crystal  case  theory  remark  ΔBE(Y 3d5/2) vs. the substrate peak [eV]  initial-state term of ΔEB(Y 3d5/2) relative to the substrate line [eV]  final-state component of the Y 3d5/2 CLS (referenced to the substrate line) [eV]
hydroxylated (111) surface of bixbyite-type Y2O3 with a bridging OH coverage of 3.1 nm⁻²  surface Y atom (bonded to 5 O, and to Cl of the adsorbate; 1.5 Å below the adsorbate-free surface's top heavy atom; one of 3 alike) beside reacted SiMe3Cl (split into C3H9Si (on O) and Cl (on Y)), adsorbate coverage of 0.52 per nm²  r2SCAN ΔSCF on r2SCAN+rVV10 geometries  its lab check passed, but had no case like this; other products may be lower; less sure for a transition metal in a compound  0.49  0.52  -0.03